α-GeSe (space group Pnma, #62), Br dopant on a Se site, 1-in-16 replacement | DFT (r2SCAN) (remark: doubtful: it includes the strain energy of another functional's geometry) | ΔE_sub 0.71 eV
CuAuO2 (space group P6_3/mmc, #194), N dopant on an O site, 1-in-16 replacement | hybrid DFT (HSE06) | ΔE_sub 3.23 eV
CaYAuGe (space group F-43m), Si substituting for Ge, 1 in 8 | DFT-PBEsol | ΔE_sub 0.42 eV
In3GaSb4 (space group Cm, #8), Sn dopant on a Sb site (site 6 of 8), 1-in-24 replacement | DFT (r2SCAN) | ΔE_sub 0.86 eV
MgSiPAs (space group I2_12_12_1, #24), Te dopant on an As site, 1-in-10 replacement | SevenNet-0 (machine-learned potential) | ΔE_sub -0.03 eV
LiLaC2N4 (space group P21/m), Na substituting for Li, 1 in 4 | OFR2 (remark: doubtful: it includes the strain energy of another functional's geometry) | ΔE_sub 0.70 eV
Ta2Si (space group I4/mcm, #140), Pd dopant on a Ta site, 1-in-16 replacement | optB88-vdW (remark: doubtful: it includes the strain energy of another functional's geometry) | ΔE_sub 0.68 eV
InGa2Sb3 (space group P3m1), Si substituting for Sb (site 3 of 6), 1 in 18 | DFT-PBEsol | ΔE_sub 0.71 eV
In5Ga2As7 (space group Cm, #8), Cd dopant on an In site (site 4 of 5), 1-in-15 replacement | DFT (r2SCAN) | ΔE_sub 0.95 eV
B5P2AsSb2 (space group C2, #5), Se dopant on a Sb site, 1-in-8 replacement | DFT-PBEsol | ΔE_sub 0.68 eV
CaWO4 (space group C2/c, #15), Zr dopant on a Ca site, 1-in-4 replacement | hybrid DFT (HSE06) (remark: doubtful: it includes the strain energy of another functional's geometry) | ΔE_sub 2.00 eV
W3MoS3Se5 (space group Pm), Sb substituting for Mo, 1 in 4 | vdW-DF2 (remark: doubtful: it includes the strain energy of another functional's geometry) | ΔE_sub 4.34 eV
double perovskite NaLaFeWO6, Lu dopant on a La site, 1-in-4 replacement | DFT (r2SCAN) | ΔE_sub 0.41 eV
fergusonite LaNbO4, Y dopant on a La site, 1-in-4 replacement | DFT-PBEsol | ΔE_sub -0.05 eV
Sc5RhAg4 (space group P4/mmm, #123), Ti dopant on a Sc site (next to 8 Ag), 1-in-20 replacement | DFT (r2SCAN) | ΔE_sub 0.84 eV
TiCu2Al4 (space group R3m, #160), Zr dopant on a Ti site, 1-in-4 replacement | DFT (r2SCAN) | ΔE_sub 0.43 eV
SrCaI4 (space group P2/m), Br substituting for I (next to 1 Ca and 2 Sr), 1 in 16 | DFT (LDA) | ΔE_sub -0.47 eV
VPt3S8 (space group P-3m1, #164), Fe dopant on a Pt site (site 1 of 2), 1-in-9 replacement | hybrid DFT (HSE06) (remark: doubtful: it includes the strain energy of another functional's geometry) | ΔE_sub 1.24 eV
CuB2C8N8, P substituting for N (site 1 of 3) in a sheet, 1 in 8 | PET-OMat-S (machine-learned potential) | ΔE_sub 1.46 eV
BaWN3 (space group C2/m, #12), Se dopant on a N site (next to 1 N), 1-in-18 replacement | DFT-PBEsol (remark: doubtful: the cell isn't fully relaxed) | ΔE_sub 0.81 eV
Nb6SnSe8 (space group P-3, #147), Br dopant on a Se site (6-fold site), 1-in-16 replacement | MACE-MPA-0 (machine-learned potential) | ΔE_sub 1.29 eV
FePt6Cu (space group P4/mmm, #123), Co dopant on a Fe site, 1-in-4 replacement | r2SCAN+rVV10 | ΔE_sub 0.67 eV
BiNbO4 (space group C2/c, #15), W dopant on a Nb site, 1-in-4 replacement | hybrid DFT (HSE06) (remark: doubtful: it includes the strain energy of another functional's geometry) | ΔE_sub 3.01 eV
LaAu10Ag2 (space group P-1, #2), Ni dopant on an Au site (site 5 of 6), 1-in-20 replacement | vdW-DF2 (remark: doubtful: it includes the strain energy of another functional's geometry) | ΔE_sub 0.81 eV